Q: What does r²SCAN give for the (100) surface of Ni2Cu5 (C2/m) (8.2 Å film)?
A: The ⟨dNN⟩ is 2.446 Å, the geometric slab thickness excluding atomic radii is 7.515 Å and the minimum atomic pair distance r_min is 2.393 Å.

Q: What does LDA give for a (100)-oriented surface of BiCuSeO (P4/nmm) (5.8 Å thick)?
A: The ⟨dNN⟩ is 2.277 Å, the geometric slab thickness excluding atomic radii is 4.245 Å and the minimum atomic pair distance r_min is 2.140 Å.

Q: What does rev-vdW-DF2 give for an atomically thin sheet of MnBi2P2I2 (R-3m) (N = 2 layers)?
A: The ⟨dNN⟩ is 2.887 Å, the separation of the outermost nuclei along the surface normal is 24.03 Å and the average spacing between neighboring layers is 13.69 Å.

Q: What does LDA give for a (11-20)-oriented surface of Ge5Si2C (P3m1) (9.4 Å thick)?
A: The ⟨dNN⟩ is 2.195 Å, the geometric slab thickness excluding atomic radii is 8.506 Å and the minimum atomic pair distance r_min is 1.774 Å.